Computed values

HSE12s predicts that a neutral vacancy on the scandium sublattice (V_Sc) (next to 2 C and 4 N) in Sc5CN4 in I4/m (periodic cell with 30 atoms) (remark: doubtful: the run may have ended in a false, metastable or unconverged electronic or spin state) has a density of electronic states g(E) within roughly 0.4 eV on either side of the Fermi level of 0.196 states/eV per atom.